Computed values

Q: What does r²SCAN-D4//ωB97X-D3(BJ) give for the homogeneous gas reaction in which Ni(PF3)3 oxidatively adds HI to afford NiHI(PF3)3 (remark: the same calculation in ωB97M-V missed its lab check on transition metals' reaction enthalpies; the path may end in a higher isomer of the product)?
A: The enthalpy change of the reaction at 298 K is -94.2 kJ/mol.